First-principles data

KSr3BiO6 in R-3c; DFT (r2SCAN); formation energy: -2.27 eV per atom
BaGeSi in P3m1, No. 156; DFT (r2SCAN); density: 4.92 g/cm³; energy above competing phases: 47 meV/atom; cohesive energy: 4.02 eV/atom; states at Fermi level: 0.16 per eV per atom
Lu2Zr3O9 in P1, No. 1; DFT (r2SCAN); theoretical least direct gap: 4.51 eV
AgSbI4 in C2/c, No. 15; hybrid DFT (HSE06); theoretical least direct gap: 2.60 eV